Simulation summary

rev-vdW-DF2 gives ZrSnPtSe6 (R3) (at 1 GPa) a calculated smallest direct gap of 0.641 eV.
GW (G₀W₀@r2SCAN) gives hexagonal GeSi (P6̄m2, #187) ((101̄0) plane strained biaxially by -1.5%) a calculated smallest direct gap of 1.314 eV.
HSE06 hybrid DFT predicts that triclinic MgPb₃S₂SeTe (P1, #1) (at p = 1 GPa) has a calculated smallest direct gap of 1.591 eV and a hole mass (harmonic mean over directions) of 0.259 m_e.
evGW0@r2SCAN predicts that orthorhombic lithium tantalum sulfide (LiTaS₃) (Pnma, #62) (ε_biax = +3% in the (010) plane, all other strains zero) has a calculated smallest direct gap of 2.159 eV.
HSE06 hybrid DFT gives Ca2ZnO3 (P-3m1) a calculated smallest direct gap of 4.837 eV and a hole mass (harmonic mean over directions) of 0.911 m_e.
r2SCAN meta-GGA gives orthorhombic calcium aluminum nitride (Ca₃AlN₃) (Cmcm, #63) a calculated smallest direct gap of 0.760 eV.
HSE06 hybrid DFT gives Ca3MgGe4O12 (Pm) a calculated smallest direct gap of 4.246 eV.
GW (G₀W₀@r2SCAN) predicts that InGa7Te3Se5 (P3m1) (+1.5% biaxial strain in the (0001) plane) has a calculated smallest direct gap of 1.090 eV.